Calculated properties

According to RPBE at r2SCAN's lattice, C substituting for B complexed with O substituting for N (C_B–O_N) in cubic BN (F-43m, #216) (charge +1, C3v symmetry, atom: the defect's C, with 3 N as neighbours) has an ω_E (stiffest axis, all other atoms clamped) of 1019 1/cm.

At the r²SCAN level, N substituting for O complexed with N substituting for O (N_O–N_O) in monoclinic ZrO2 (P21/c, #14) (charge +1, at a 3-fold site of O, C1 symmetry, atom: the other of the defect's two N, with 1 N and 2 Zr as neighbours) shows an ω_E (stiffest axis, all other atoms clamped) of 848 1/cm, a middle principal Einstein frequency of the atom with the rest of the lattice held fixed of 563 1/cm and a ν̃_E (softest axis, all other atoms fixed) of 325 1/cm.

At the r²SCAN level, C substituting for O (C_O) in ferroelectric orthorhombic HfO2 (charge +3, at a 4-fold site of O, C1 symmetry, atom: the defect's C, with 2 O and 3 Hf as neighbours) shows an ω_E (stiffest axis, all other atoms clamped) of 866 1/cm, a middle principal Einstein frequency of the atom with the rest of the lattice held fixed of 815 1/cm and a ν̃_E (softest axis, all other atoms fixed) of 502 1/cm.

According to r²SCAN, B substituting for Al complexed with Si substituting for Al (B_Al–Si_Al) in wurtzite AlN (P63mc, #186) (charge -1, C1 symmetry, atom: the defect's B, with 3 N and 2 Al as neighbours) has an ω_E (stiffest axis, all other atoms clamped) of 693 1/cm, a middle principal Einstein frequency of the atom with the rest of the lattice held fixed of 612 1/cm and a ν̃_E (softest axis, all other atoms fixed) of 581 1/cm.

At the r²SCAN level, C substituting for O complexed with C substituting for O (C_O–C_O) in α-Al2O3 (charge +1, C1 symmetry, atom: one of the defect's two C, with 1 C and 3 Al as neighbours) shows an ω_E (stiffest axis, all other atoms clamped) of 1098 1/cm, a middle principal Einstein frequency of the atom with the rest of the lattice held fixed of 627 1/cm and a ν̃_E (softest axis, all other atoms fixed) of 540 1/cm.

According to r²SCAN, an interstitial H atom complexed with an interstitial H atom (H_i–H_i) in wurtzite BeO (charge 0, C3v symmetry, atom: one of the defect's two H, with 1 H and 3 Be as neighbours) has an ω_E (stiffest axis, all other atoms clamped) of 3474 1/cm, a middle principal Einstein frequency of the atom with the rest of the lattice held fixed of 1385 1/cm and a ν̃_E (softest axis, all other atoms fixed) of 1382 1/cm.

At the r²SCAN level, C on As's site next to Ga on As's site in zinc-blende GaAs (F-43m) (charge -1, Cs symmetry, atom: the defect's C, with 4 Ga as neighbours) (remark: the structure may be metastable in r2SCAN; a nearby empty level may soften the modes too much; may depend on the cell's size and k-points) shows an ω_E (stiffest axis, all other atoms clamped) of 568 1/cm, a middle principal Einstein frequency of the atom with the rest of the lattice held fixed of 546 1/cm and a ν̃_E (softest axis, all other atoms fixed) of 541 1/cm.

According to r²SCAN, O substituting for P complexed with P on the In site (O_P–P_In) in zinc-blende InP (F-43m, #216) (charge +1, C3v symmetry, atom: the defect's O, with 3 In as neighbours) (remark: further local modes may be missing) has an ω_E (stiffest axis, all other atoms clamped) of 421 1/cm, a middle principal Einstein frequency of the atom with the rest of the lattice held fixed of 420 1/cm and a ν̃_E (softest axis, all other atoms fixed) of 215 1/cm.